Calculated properties

compound & system & theory & remark & electronic reaction energy [eV] & reaction free energy with each gas at 1 bar (200 °C) [eV] & reaction free energy with each gas at 1 bar (300 °C) [eV] & reaction free energy with each gas at 1 bar (400 °C) [eV] \\
\hline
reaction Rh(EtCp)(chd)(g) + 7/2 N2H4(g) → Rh(s) + C6H6(g) + 7 HCN(g) + 9 H2(g) & chd: 1,3-cyclohexadiene & r2SCAN+rVV10//rev-vdW-DF2 & this method missed its lab check, putting depositions too far uphill & 9.80 & -1.01 & -2.76 & -4.53 \\
the reaction Co(acac)2(g) + 9/5 SiH4(g) → Co(s) + 9/5 SiH3OC(CH3)(CHC(CH3)(O))(g) + 1/5 CO2(g) + 4/5 CH4(g) & acac: acetylacetonate & r2SCAN+rVV10//rev-vdW-DF2 & this method missed its lab check, putting depositions too far uphill & -1.41 & -1.44 & -1.48 & -1.51 \\
reaction Ni(iPr-amd)2(g) + SiH4(g) → NiSi(s) + 2 CH3CH(CH3)NCHCH3(g) + 4/3 CH3CCH(g) + 2 HCN(g) + 13/3 H2(g) & iPr-amd: N,N'-diisopropylacetamidinate & RPBE//rev-vdW-DF2 & this method missed its lab check, putting depositions too far uphill & 4.02 & -2.55 & -3.71 & -4.88 \\
the reaction 1/3 [CuCl]3(g) + 1/2 SiH4(g) → Cu(s) + 1/2 SiCl2(g) + H2(g) & - & rev-vdW-DF2 & this method missed its lab check, putting depositions too far uphill & -0.33 & -0.73 & -0.81 & -0.88 \\
formation of solid MoSi$_{2}$ from MoBr$_{4}$(g) and 3 SiH$_{3}$CH$_{3}$(g) with release of SiBr$_{4}$(g), 3 H$_{2}$(g) and 3 CH$_{4}$(g) & - & optB88-vdW//rev-vdW-DF2 & this method missed its lab check, putting depositions too far uphill & -4.02 & -5.06 & -5.28 & -5.50 \\
the reaction PtF6(g) + 3/2 (CH3)2NNH2(g) → Pt(s) + CH3NCH2(g) + HCN(g) + 1/2 N2(g) + 6 HF(g) & - & r2SCAN+rVV10//rev-vdW-DF2 & this method missed its lab check, putting depositions too far uphill & -6.34 & -10.90 & -11.76 & -12.63 \\
the reaction 6 Al(CH3)3(g) + ZrI4(g) → ZrAl2(s) + 4 Al(CH3)2I(g) + 10 CH3(g) & - & RPBE//rev-vdW-DF2 & this method missed its lab check, putting depositions too far uphill & 15.94 & 10.64 & 9.70 & 8.78 \\
the reaction Sc(Me-amd)Cp2(g) + SiH3CH3(g) → ScSi(s) + 5/2 CpH(g) + 3/2 HCN(g) + 9/4 H2(g) + 1/4 N2(g) + CH4(g) & Me-amd: N,N'-dimethylacetamidinate & RPBE//rev-vdW-DF2 & this method missed its lab check, putting depositions too far uphill & 4.43 & 0.36 & -0.37 & -1.10 \\
reaction Ru(C2H5)Cp(CO)2(g) + 14 H2O(g) → Ru(s) + 7 CO2(g) + 2 CO(g) + 19 H2(g) & - & optB88-vdW//rev-vdW-DF2 & this method missed its lab check, putting depositions too far uphill & 7.42 & -2.89 & -4.32 & -5.79 \\
reaction Mo5Si3(s) + MoBr4(g) → 2 Mo3Si(s) + SiBr4(g) & - & optB88-vdW//rev-vdW-DF2 & this method missed its lab check, putting depositions too far uphill & -1.31 & -1.10 & -1.06 & -1.01 \\
the reaction Ru(acac)3(g) + 2 Al(CH3)3(g) → RuAl(s) + Al(acac)(CH3)2(g) + 5/2 CHCCCH(g) + 4 CO(g) + 21/2 H2(g) & acac: acetylacetonate & r2SCAN+rVV10//rev-vdW-DF2 & this method missed its lab check, putting depositions too far uphill & 17.31 & 5.28 & 3.28 & 1.26 \\
the reaction Cu(P(CH3)3)(acac)(g) + 3/2 [Al(N(CH3)2)3]2(g) → CuAl2(s) + Al(N(CH3)2)2(acac)(g) + P(CH3)3(g) + 7/2 HN(CH3)2(g) + 7/2 CH3NCH2(g) & acac: acetylacetonate & r2SCAN+rVV10//rev-vdW-DF2 & this method missed its lab check, putting depositions too far uphill & 6.63 & 0.92 & -0.17 & -1.25 \\
reaction Mo(N(CH3)2)4(g) → Mo(s) + 8/3 CH3NCH2(g) + 2/3 N2(g) + 8/3 CH4(g) & - & RPBE//rev-vdW-DF2 & this method missed its lab check, putting depositions too far uphill & -1.01 & -4.95 & -5.68 & -6.41 \\
the reaction HfCl4(g) + 3 SiH3CH3(g) → HfSi(s) + 2 SiCl2(g) + 3 H2(g) + 3 CH4(g) & - & optB88-vdW//rev-vdW-DF2 & this method missed its lab check, putting depositions too far uphill & 2.96 & 0.74 & 0.29 & -0.16 \\
reaction WO2Cl2(g) + CH3OH(g) → W(s) + CO2(g) + 2 HCl(g) + H2O(g) & - & r2SCAN+rVV10//rev-vdW-DF2 & this method missed its lab check, putting depositions too far uphill & 1.60 & 0.28 & 0.04 & -0.20 \\
reaction 2/3 ScSi(s) + SiH2Cl2(g) → 2/3 ScCl3(s) + 5/3 Si(s) + H2(g) & - & RPBE//rev-vdW-DF2 & not checked against measurements & -1.20 & -0.94 & -0.89 & -0.84 \\